Calculated properties

* Ac4N2SeO2 (C2/m): TM conduction-band effective mass 0.46 mₑ
* ScAl4Sb2P3 (P1): r²SCAN (remark: doubtful) conduction-band effective mass 0.57 mₑ
* MgHg2Zn2Se5 (I-4m2): vdW-DF-C09 conduction-band effective mass 0.05 mₑ
* MgCd4Te3S2 (Cm): GGA-PBEsol conduction-band effective mass 0.10 mₑ
* BaCaSnO4 (Cmcm): r²SCAN conduction-band effective mass 0.38 mₑ
* BaMgZnSe3 (Cmcm): DFT-LDA conduction-band effective mass 0.34 mₑ
* BeCuGaSe3 (Cm): PBEsol+D3(BJ) conduction-band effective mass 0.12 mₑ
* InAl7As5P3 (R3m): r²SCAN conduction-band effective mass 0.33 mₑ
* LiAg2Al3O6 (C2/m): AM05 conduction-band effective mass 0.58 mₑ
* Mg2Si2P3Sb (C2): MS1 conduction-band effective mass 0.33 mₑ
* AgZnAlS3 (Cm): rev-vdW-DF2 conduction-band effective mass 0.19 mₑ
* LuInN2 (I41/amd): r²SCAN conduction-band effective mass 0.16 mₑ